DFT results

formula  symmetry  case  theory  avg. 1NN radial relaxation around the defect (+ outward, − inward) [angstrom]  maximum host-atom displacement [angstrom]
Ga4AlAs5  #82  neutral antisite aluminum on the gallium sublattice (AlGa), calculated in a cell of 30 atoms  GGA-PBEsol  -0.005  0.005
Ta2N  #162  neutral nitrogen vacancy (VN) (site 1 of 2), calculated in a cell of 27 atoms  GGA-PBE  -0.004  0.020
Ti4IrNi3Si4  #6  neutral titanium vacancy (VTi) (next to 2 Ir, 4 Ni and 5 Si), calculated in a cell of 24 atoms  r²SCAN  -0.028  0.118
AlGaH6  #74  neutral hydrogen vacancy (VH) (next to 1 Al and 1 Ga), calculated in a cell of 32 atoms  GGA-PBE  0.125  0.191
GaAlN2  P3m1  neutral Ga-on-Al antisite (site 1 of 3), 48-atom cell  GGA-PBE  0.051  0.063
Hf2Sn2S3Se5  #6  neutral sulfur vacancy (VS) (site 3 of 3), calculated in a cell of 24 atoms  r2SCAN+D3(BJ)  0.083  0.448
β-Si3N4  -  neutral silicon vacancy (VSi), calculated in a cell of 28 atoms  GGA-PBEsol  0.106  0.155
Tl3SbS3  #160  neutral antimony vacancy (VSb), calculated in a cell of 28 atoms  r²SCAN  1.076  1.224
IrCoSi4  #166  neutral silicon vacancy (VSi) (10-fold site), calculated in a cell of 24 atoms  GGA-PBEsol  0.011  0.189
SrSnS3  Pnma  neutral Sn vacancy, 40-atom cell  r²SCAN  0.222  1.089
CdHgSSe  #160  neutral antisite mercury on the cadmium sublattice (HgCd), calculated in a cell of 28 atoms  GGA-PBE  0.021  0.022
NbMoS2Se2  #156  neutral selenium vacancy (VSe) (site 1 of 4), calculated in a cell of 36 atoms  r2SCAN+D3(BJ)  0.017  0.115
TaWMo2Se8  #25  neutral molybdenum vacancy (VMo) (site 2 of 2), calculated in a cell of 24 atoms  PBE+D3(BJ)  -0.042  0.054
ZrTiH2  Pmmm  neutral Zr-on-Ti antisite, 32-atom cell  GGA-PBEsol  0.118  0.121
Mo4S5Se3  #6  neutral antisite selenium on the sulfur sublattice (SeS) (site 1 of 5), calculated in a cell of 24 atoms  PBE+D3(BJ)  0.025  0.027
WN  #194  neutral tungsten vacancy (VW) (site 2 of 2), calculated in a cell of 32 atoms  GGA-PBEsol  -0.006  0.102